Task: estimate the r²SCAN+rVV10 result for the reaction Ga(C2H5)3(g) → Ga(C2H5)2* + C2H5* (dissociative adsorption) at two neighbouring rebonded atoms at a step's foot (bare Si and bare Si) on stepped Si(001)-(2×1) with rebonded SB steps, H-terminated except at the reaction site (surface supercell of 4.73 nm²) (remark: not checked against measurements).
Answer: precursor-state adsorption energy before reaction (negative = bound) -1.04 eV and E$_{rxn}$ (product vs. separated reactants) -3.30 eV

Q: What does rev-vdW-DF2//r²SCAN+rVV10 give for the ligand transfer F* + SiCl2(CH3)2 → Cl* + SiFCl(CH3)2, which hands Cl to a top Si atom (originally bonded to 3 O and 1 F) on α-cristobalite SiO$_2$(101) with 4.9 F atoms per nm² (cell area 1.63 nm²) (remark: not checked against measurements)?
A: The adsorption energy of the unreacted molecule (negative = exothermic) is -0.34 eV, the ΔE$_r$ from isolated reactants to desorbed products is 0.05 eV, the energy of reaction from the isolated reactants to the adsorbed products, without desorption is -0.20 eV and the desorption energy of the gaseous reaction product is 0.25 eV.

Task: estimate the ωB97M-V//r²SCAN+rVV10 with a CCSD(T) cluster correction result for the etch step (*Si)2GeF2 + HF(g) → (*Si)GeF3 + *SiH (HF breaking the Ge-Si back bond; once the site has reacted with 1 F2) on Si0.5Ge0.5(100)-(2×1), with one F on each dimer atom (at a site where one Ge atom starts bonded to F at 1.72, F at 1.77, Si at 2.39, Si at 2.40 Å, 1.22 nm² cell) (remark: not checked against measurements; one random arrangement of the alloy).
Answer: adsorption energy of the unreacted molecule (negative = exothermic) -0.50 eV and product energy with respect to the separated reactants -0.24 eV

Task: estimate the HSE06-D3(BJ)//r²SCAN+rVV10 result for the reaction NH3(g) → NH2* + H* (dissociative adsorption) at two neighbouring atoms of a step's edge (bare C and bare C) on 4H-polytype SiC, (0001) surface with bilayer steps, remaining dangling bonds terminated by H (surface supercell of 2.62 nm²) (remark: not checked against measurements).
Answer: precursor-state adsorption energy before reaction (negative = bound) -1.40 eV and E$_{rxn}$ (product vs. separated reactants) -2.96 eV